Simulation summary

Q: What does LAK give for Hf5C2N3 [R-3m]?
A: The DOS near EF (about ±0.2 eV) is 0.208 states/eV per atom.